Computed values

ZrCuSiAs(111) surface in P4/nmm by r2SCAN+rVV10 → surface energy 1.75 J/m²
Cs₈Hg₇MnH₈F₄₈ in Cm by r²SCAN → bulk modulus 17 GPa
Zr₁₅TaO₃₂(112) surface in I222 by r²SCAN (remark: may be polar) → surface energy 1.25 J/m²
V₁₆SbSe₁₅ in Cm by r²SCAN → volume 18.6 Å³ per atom
Ca3Y4S8 in C2/m by r²SCAN → volume 23.2 Å³ per atom
Pd₄ZnSi(210) surface in Pnma by RPBE → work function 4.56 eV
MgSiO3 in Pbcn, interstitial Ca by the study of a defect (r2SCAN, against HSE06's band edges) → defect's formation energy in mid-gap, under the growth that favours it 1.99 eV, interstitial's formation energy in mid-gap, from its element -1.03 eV
Al₂TeSe₂ in I4₁md by DD-RSH-CAM → calculated band gap by DD-RSH-CAM 3.78 eV
NdBiO2Br2 in P4mm by r2SCAN+D4 → shear modulus 27 GPa, Young's modulus 67 GPa
keatite (SiO2) in P43212, N on O's site by r2SCAN, against HSE06's band edges → defect's donor level, below the conduction-band bottom 6.17 eV, defect's deepest level, from the nearer band edge 3.66 eV, defect's acceptor level, above the valence-band top 3.66 eV, defect's classical barrier to capture 0.92 eV, peak energy of the acceptor's emission 2.37 eV
B2 LaTl by r²SCAN → net magnetic moment 0.00 μB per atom
YNbN₂ in P6₃/mmc by r²SCAN → volume 12.2 Å³ per atom
CaGa₄O₇ in C2/c by a fit to the RPA's screening (on r2SCAN's bands) → inverse range of the screening 1.36 Å⁻¹
Ca₁₅MgGe₁₆N₃₂ in I-4 by r2SCANh → net magnetic moment 0.00 μB per atom
Er₃Rh₃Ga₈ in Immm by r²SCAN → volume 17.5 Å³ per atom
Ru₇IrO₁₆(110) surface in Immm by r²SCAN → surface energy 1.80 J/m²
Sr₂Al₂O₅ in Ima2, magnesium interstitial by the study of a defect (r2SCAN, against HSE06's band edges) → defect's formation energy in mid-gap, under the growth that favours it 1.11 eV, interstitial's formation energy in mid-gap, from its element 0.36 eV
Sm₃SbO₃ in C2/m, neutral oxygen vacancy, O-rich conditions by r²SCAN → formation energy 6.55 eV
delta′-SrSiO₃, copper interstitial by the study of a defect (r2SCAN, against HSE06's band edges) → defect's formation energy in mid-gap, under the growth that favours it 2.52 eV, interstitial's formation energy in mid-gap, from its element 2.52 eV
BaSn₂(0001) surface in P-3m1 by r2SCAN+rVV10 → surface energy 0.80 J/m²
MgGa2SiN4 in Pmn21 by r2SCAN, with faces that a learned potential relaxed and DFT didn't → formation energy of a 5 nm particle, from slabs that a learned potential relaxed and DFT didn't -0.794 eV per atom
Zr₃VFe₈ in P3m1 by r²SCAN → shear modulus 76 GPa, Young's modulus 193 GPa
Y₄TiN₄ in I4/m by r²SCAN → density 5.57 g/cm³, energy above competing phases 138 meV/atom, cohesive energy 6.11 eV/atom, states at Fermi level 0.36 per eV per atom
SrIrIn₂ in Cmcm by r2SCAN+rVV10 → elongation of the equilibrium shape 1, flatness of the equilibrium shape 1.14, share of the equilibrium shape on its main form of face 27 %, mean surface energy of the equilibrium shape 1.069 J/m², formation energy of a 5 nm particle -0.313 eV per atom, sphericity of the equilibrium shape 0.95
K₂ThO₃(13-3) surface in C2/c by r2SCAN+rVV10 → surface energy 0.67 J/m²
As₂TeSe₂ in R-3m by the study of doping limits (r2SCAN+rVV10, against HSE06's band edges) → p-type doping limit above the valence-band top 0.49 eV
CuMn₂O₆ in P-31m by r2SCAN+U+rVV10 → shear modulus 79 GPa, Young's modulus 205 GPa
Au2Al in Pnnm by r²SCAN → formation energy -0.32 eV per atom [expt.: Au2Al (γ): formation enthalpy = -104.7 kJ/mol]
V3Si2O8 in P21/c, (100) surface by r²SCAN → surface energy 0.87 J/m²
kalsilite (KAlSiO₄) in P6₃ by r²SCAN → depth of the self-trapped hole's level 2.17 eV, hole self-trapping energy 0.71 eV
orthorhombic HoAlO₃ by HSE → formation energy -3.49 eV per atom
Ca6Bi3O2 in I4/mmm by r2SCAN+rVV10 → shear modulus 22 GPa, Young's modulus 57 GPa